Computed values

Mg1 Sn1, (100) thin film, about 11 Å thick (on the ordered crystal's own axes), with Cd for the outermost Mg
functional: PBE+SOC
computed band gap Eg: 0.00 eV